According to r2SCAN-D4//ωB97X-D3(BJ), the gas-phase allyl/hydride exchange between CpMo(CO)2(C3H5) and AlH(CH3)2, forming CpMo(CO)2H and Al(CH2CHCH2)(CH3)2 (remark: not checked against measurements) has a transition-state enthalpy at 298 K (relative to the separated reactants, singlet path, step 1 of 2) of 57.6 kJ/mol.

At the r2SCAN-D4//ωB97X-D3(BJ) level, the gas-phase ligand exchange TaCp(CO)4 + AlCl3 → TaCl(CO)4 + AlCpCl2 (remark: not checked against measurements) shows a transition-state enthalpy at 298 K (relative to the separated reactants, singlet path, step 1 of 2) of 56.3 kJ/mol.

According to ωB97M-V//ωB97X-D3(BJ), the gas-phase ligand exchange Ti(CH3)2Cl2 + Al(CH3)3 → Ti(CH3)3Cl + Al(CH3)2Cl (remark: not checked against measurements; a lower saddle may exist) has a transition-state enthalpy at 298 K (relative to the separated reactants, singlet path, step 1 of 2) of -26.6 kJ/mol.

At the PBE0-D3(BJ)//ωB97X-D3(BJ) level, the gas-phase protolysis Ti(NH2)CpCl2 + NH3 → Ti(NH2)2CpCl + HCl (remark: the same calculation in ωB97M-V missed its lab check on activation energies) shows a transition-state enthalpy at 298 K (relative to the separated reactants, singlet path, step 1 of 2) of 46.4 kJ/mol.

According to ωB97M-V//ωB97X-D3(BJ), the homogeneous gas reaction in which RhCl(CO)2 oxidatively adds GeH4 to afford RhH(GeH3)Cl(CO)2 (remark: this method missed its lab check on activation energies) has a transition-state enthalpy at 298 K (relative to the separated reactants, singlet path, step 2 of 2) of -74.4 kJ/mol.

At the ωB97M-V//ωB97X-D3(BJ) level, the gas-phase ligand exchange Ru(dmpd)2 + AlCl3 → Ru(dmpd)Cl + Al(dmpd)Cl2 (dmpd: 2,4-dimethylpentadienyl) (remark: not checked against measurements) shows a transition-state enthalpy at 298 K (relative to the separated reactants, singlet path, step 1 of 2) of -26.6 kJ/mol.

According to r2SCAN-D4//ωB97X-D3(BJ), the gas-phase ligand exchange Pt(CH2CHCH2)2 + GeH4 → PtH(CH2CHCH2) + GeH3CH2CHCH2 (remark: not checked against measurements) has a transition-state enthalpy at 298 K (relative to the separated reactants, singlet path, step 2 of 2) of 68.2 kJ/mol.

At the PBE0-D3(BJ)//ωB97X-D3(BJ) level, SiH2I2 + GeH2 → GeH3SiHI2 (insertion, gas phase) (remark: the same calculation in ωB97M-V missed its lab check on activation energies; part of the path wasn't followed, so the barrier may be higher) shows a transition-state enthalpy at 298 K (relative to the separated reactants, singlet path) of -39.6 kJ/mol.

At the PBE0-D3(BJ)//ωB97X-D3(BJ) level, the gas-phase silylation Ni(dmap)2 + SiH2Cl2 → Ni(SiHCl2)(dmap) + Hdmap (Hdmap: 1-dimethylamino-2-propanol, dmap: 1-dimethylamino-2-propoxide) (remark: not checked against measurements) shows a transition-state enthalpy at 298 K (relative to the separated reactants, triplet path, step 2 of 2) of 34.0 kJ/mol.

According to PBE0-D3(BJ)//ωB97X-D3(BJ), the gas-phase reaction Hf(CH3)2Cp2 + HOSiH2OSiH2OH → Hf(OSiH2OSiH2OH)(CH3)2Cp + CpH (path: direct proton transfer from the second OH; second reactant: a molecular model of a pair of neighbouring silanols; surface modeled: silica) (remark: not checked against measurements; part of the path wasn't followed, so the barrier may be higher) has a transition-state enthalpy at 298 K (relative to the separated reactants, singlet path, step 1 of 2) of 38.2 kJ/mol.

At the r2SCAN-D4//ωB97X-D3(BJ) level, the gas-phase Rh(hfac)(CO) + HCl oxidative addition yielding RhH(hfac)Cl(CO) (hfac: hexafluoroacetylacetonate) (remark: the same calculation in ωB97M-V missed its lab check on activation energies) shows a transition-state enthalpy at 298 K (relative to the separated reactants, singlet path, step 2 of 2) of -103.2 kJ/mol.

At the PW6B95-D3(BJ)//ωB97X-D3(BJ) level, W(CH3)6 + Si2H6 → W(SiH3)(CH3)5 + SiH3CH3 (silylation, gas phase) (remark: not checked against measurements; part of the path wasn't followed, so the barrier may be higher) shows a transition-state enthalpy at 298 K (relative to the separated reactants, singlet path) of 102.9 kJ/mol.

According to PW6B95-D3(BJ)//ωB97X-D3(BJ), the gas-phase ligand exchange YCl3 + SiH2Cl2 → YHCl2 + SiHCl3 (remark: not checked against measurements) has a transition-state enthalpy at 298 K (relative to the separated reactants, singlet path, step 1 of 2) of 28.8 kJ/mol.

According to ωB97M-V//ωB97X-D3(BJ), ReF6 + AlH3 → ReHF5 + AlH2F (gas-phase ligand exchange) (remark: not checked against measurements; strong spin-orbit coupling is left out) has a transition-state enthalpy at 298 K (relative to the separated reactants, doublet path, step 1 of 2) of -4.7 kJ/mol.

According to PBE0-D3(BJ)//ωB97X-D3(BJ), the gas-phase ligand exchange Mo(CH2CHCH2)Cp(CO)2 + GeH4 → MoHCp(CO)2 + GeH3CH2CHCH2 (remark: not checked against measurements) has a transition-state enthalpy at 298 K (relative to the separated reactants, singlet path, step 2 of 2) of 159.9 kJ/mol.

At the ωB97M-V//ωB97X-D3(BJ) level, the gas-phase ligand exchange NbCp(CO)4 + Al(CH3)3 → Nb(CH3)(CO)4 + Al(CH3)2Cp (remark: not checked against measurements; the saddle lies below the separated products; part of the path wasn't followed, so the barrier may be higher) shows a transition-state enthalpy at 298 K (relative to the separated reactants, singlet path) of 161.5 kJ/mol.

According to r2SCAN-D4//ωB97X-D3(BJ), the gas-phase ligand exchange Ni(CH2CHCH2)Cp + SiH2I2 → NiCpI + SiH2ICH2CHCH2 (remark: not checked against measurements; part of the path wasn't followed, so the barrier may be higher) has a transition-state enthalpy at 298 K (relative to the separated reactants, singlet path, step 2 of 2) of 67.2 kJ/mol.

At the PBE0-D3(BJ)//ωB97X-D3(BJ) level, the gas-phase silylation Cu(dmap)2 + SiH2Cl2 → Cu(SiHCl2)(dmap) + Hdmap (Hdmap: 1-dimethylamino-2-propanol, dmap: 1-dimethylamino-2-propoxide) (remark: not checked against measurements) shows a transition-state enthalpy at 298 K (relative to the separated reactants, doublet path, step 1 of 2) of 21.1 kJ/mol.

At the PBE0-D3(BJ)//ωB97X-D3(BJ) level, the protonolysis reaction W(NH2)3Cl3(g) + NH3(g) → W(NH2)4Cl2(g) + HCl(g) (remark: the same calculation in ωB97M-V missed its lab check on activation energies) shows a transition-state enthalpy at 298 K (relative to the separated reactants, singlet path, step 2 of 2) of 29.1 kJ/mol.

At the PBE0-D3(BJ)//ωB97X-D3(BJ) level, MoO2Cl2 + BBr3 → MoO2BrCl + BBr2Cl (gas-phase ligand exchange) (remark: not checked against measurements) shows a transition-state enthalpy at 298 K (relative to the separated reactants, singlet path, step 2 of 2) of 15.7 kJ/mol.

According to PBE0-D3(BJ)//ωB97X-D3(BJ), the gas-phase protolysis Ru(CH3)Cp(CO)2 + HCOOH → Ru(HCOO)Cp(CO)2 + CH4 (remark: the same calculation in ωB97M-V missed its lab check on activation energies; one step's saddle wasn't found in DFT) has a transition-state enthalpy at 298 K (relative to the separated reactants, singlet path, step 1 of 2) of 104.8 kJ/mol.

According to PBE0-D3(BJ)//ωB97X-D3(BJ), Ti(CH3)Br3 + Al(CH3)3 → Ti(CH3)2Br2 + Al(CH3)2Br (gas-phase ligand exchange) (remark: not checked against measurements; a lower saddle may exist) has a transition-state enthalpy at 298 K (relative to the separated reactants, singlet path, step 2 of 2) of -6.5 kJ/mol.

According to ωB97M-V//ωB97X-D3(BJ), the protonolysis reaction PtF6(g) + CH3CH2OH(g) → Pt(CH3CH2O)F5(g) + HF(g) (remark: this method missed its lab check on activation energies; strong spin-orbit coupling is left out) has a transition-state enthalpy at 298 K (relative to the separated reactants, triplet path, step 1 of 2) of -76.3 kJ/mol.

According to PW6B95-D3(BJ)//ωB97X-D3(BJ), the gas-phase ligand exchange Ir(acac)(cod) + TiCl4 → Ir(cod)Cl + Ti(acac)Cl3 (acac: acetylacetonate, cod: 1,5-cyclooctadiene) (remark: not checked against measurements) has a transition-state enthalpy at 298 K (relative to the separated reactants, singlet path, step 2 of 2) of -13.4 kJ/mol.

At the ωB97M-V//ωB97X-D3(BJ) level, the gas-phase reaction Ru(C2H5)Cp(CO)2 + Si(OH)(OSiH3)3 → Ru(C2H5)(OH)(CO)2 + Si(OSiH3)3(cyclo[CHCHCHCHCH]) (second reactant: a molecular model of a lone silanol; surface modeled: silica) (remark: not checked against measurements; another of the model's groups binds in the highest saddle, which may lie too low) shows a transition-state enthalpy at 298 K (relative to the separated reactants, singlet path, step 1 of 2) of 157.0 kJ/mol.

At the PW6B95-D3(BJ)//ωB97X-D3(BJ) level, the gas-phase reaction Ru(cyclo[CHCHCHCHN])(EtCp) + Si(CH3)(OSiH3)3 → Ru(cyclo[CHCHCHCHN])(CH3) + Si(OSiH3)3(cyclo[C(CH2CH3)CHCHCHCH]) (second reactant: a molecular model of a methyl; surface modeled: a low-k organosilicate) (remark: not checked against measurements) shows a transition-state enthalpy at 298 K (relative to the separated reactants, singlet path, step 1 of 2) of 240.6 kJ/mol.

At the ωB97M-V//ωB97X-D3(BJ) level, Co(CH2CHCH2)(CO)3 + TiCl4 → CoCl(CO)3 + Ti(CH2CHCH2)Cl3 (gas-phase ligand exchange) (remark: not checked against measurements) shows a transition-state enthalpy at 298 K (relative to the separated reactants, singlet path, step 2 of 2) of 72.4 kJ/mol.

According to ωB97M-V//ωB97X-D3(BJ), TaH2Br3 + AlH3 → TaH3Br2 + AlH2Br (gas-phase ligand exchange) (remark: not checked against measurements) has a transition-state enthalpy at 298 K (relative to the separated reactants, singlet path, step 1 of 2) of -109.3 kJ/mol.

At the CCSD(T)//ωB97X-D3(BJ) level, SiH2I2 + In(CH3)3 → SiHI2CH3 + InH(CH3)2 (gas-phase ligand exchange) (remark: not checked against measurements; part of the path wasn't followed, so the barrier may be higher; its basis overbinds saddles with such heavy atoms, so the barrier is probably too low) shows a transition-state enthalpy at 298 K (relative to the separated reactants, singlet path) of 65.8 kJ/mol.

According to r2SCAN-D4//ωB97X-D3(BJ), the gas-phase ligand exchange Ir(hfac)(CO)2 + BH3 → IrH(CO)2 + BH2OC(CF3)(CHC(CF3)(O)) (hfac: hexafluoroacetylacetonate) (remark: not checked against measurements) has a transition-state enthalpy at 298 K (relative to the separated reactants, singlet path, step 2 of 2) of -41.8 kJ/mol.

At the PW6B95-D3(BJ)//ωB97X-D3(BJ) level, the gas-phase protolysis Pt(MeCp)(CH3)3 + HBr → Pt(MeCp)(CH3)2Br + CH4 (remark: the same calculation in ωB97M-V missed its lab check on activation energies) shows a transition-state enthalpy at 298 K (relative to the separated reactants, singlet path, step 2 of 2) of 73.7 kJ/mol.

According to ωB97M-V//ωB97X-D3(BJ), the ligand swap between (COD)Pt(CH3)2 and GeH4 in the gas phase, forming (COD)PtH(CH3) + GeH3CH3 (cod: 1,5-cyclooctadiene) (remark: not checked against measurements) has a transition-state enthalpy at 298 K (relative to the separated reactants, singlet path, step 2 of 2) of 115.3 kJ/mol.